| compound | space group | system | method | remark | result |
|---|---|---|---|---|---|
| β-silicon nitride | - | bismuth-for-silicon substitution, μ_i = μ_i(pure element) for every species | rev-vdW-DF2 with HSE06 band edges | not converged with the cell's size; not checked against measurements | midgap formation energy 7.04 eV; stable charge state q at midgap E_F -1 e |
| orthorhombic germanium selenide | - | fluorine-for-selenium substitution, μ_i = μ_i(pure element) for every species | rev-vdW-DF2 with HSE06 band edges | not checked against measurements | midgap formation energy -1.64 eV; stable charge state q at midgap E_F 1 e |
| C-type dysprosium oxide | - | fluorine-for-oxygen substitution, μ_i = μ_i(pure element) for every species | DFT-HSE06 | the guest's 4f shell is frozen; not checked against measurements | midgap formation energy -1.24 eV; stable charge state q at midgap E_F 1 e; ΔE_f(q = +1) with the Fermi energy at the VBM -3.98 eV; ΔE_f(q = 0) with the Fermi energy at the VBM 1.02 eV |
| Si2CN4 | Aea2 | interstitial Zn, with the pure elements as reservoirs | rev-vdW-DF2 with HSE06 band edges | a lower state may be missing; not checked against measurements | midgap formation energy 2.01 eV; stable charge state q at midgap E_F 0.00 e |
| quartz-type germanium dioxide | - | gallium-for-germanium substitution, μ_i = μ_i(pure element) for every species | r2SCAN with HSE06 band edges | not checked against measurements | midgap formation energy 1.17 eV; stable charge state q at midgap E_F -1 e |
| Pb2ZrTiO6 | R3m | Mo on Ti's site, with the pure elements as reservoirs | rev-vdW-DF2 with HSE06 band edges | not checked against measurements | midgap formation energy 3.18 eV; stable charge state q at midgap E_F 2 e |
| B-tantalum pentoxide | - | silicon-for-tantalum substitution, μ_i = μ_i(pure element) for every species | rev-vdW-DF2 with HSE06 band edges | not checked against measurements | midgap formation energy 2.94 eV; stable charge state q at midgap E_F -1 e |
| cuprite (cuprous oxide) | - | zinc interstitial, μ_i = μ_i(pure element) for every species | DFT-HSE06 | a lower state may be missing; not checked against measurements | midgap formation energy 2.90 eV; stable charge state q at midgap E_F 1 e; ΔE_f(q = +1) with the Fermi energy at the VBM 1.89 eV; ΔE_f(q = 0) with the Fermi energy at the VBM 2.92 eV |
| YAG garnet | - | germanium-for-yttrium substitution, μ_i = μ_i(pure element) for every species | rev-vdW-DF2 with HSE06 band edges | not checked against measurements | midgap formation energy 7.61 eV; stable charge state q at midgap E_F -1 e |
| cubic BN (boron nitride) | F4̄3m, No. 216 | beryllium-for-boron substitution, μ_i = μ_i(pure element) for every species | rev-vdW-DF2 with HSE06 band edges | not checked against measurements | midgap formation energy 0.49 eV; stable charge state q at midgap E_F -1 e |
| alpha-alumina | R3̄c, No. 167 | arsenic interstitial, μ_i = μ_i(pure element) for every species | DFT-HSE06 | a lower state may be missing; not checked against measurements | midgap formation energy 9.93 eV; stable charge state q at midgap E_F 3 e; ΔE_f(q = +3) with the Fermi energy at the VBM -2.24 eV; ΔE_f(q = +1) with the Fermi energy at the VBM 6.29 eV; ΔE_f(q = -1) with the Fermi energy at the VBM 17.77 eV |
| wurtzite indium nitride | - | arsenic interstitial, μ_i = μ_i(pure element) for every species | r2SCAN with HSE06 band edges | an unsure finite-size correction; a lower state may be missing; not checked against measurements | midgap formation energy 2.33 eV; stable charge state q at midgap E_F 3 e |